DFT-HSE06 gives HLiO5PSn (P-1) a calculated energy gap of 3.9 eV.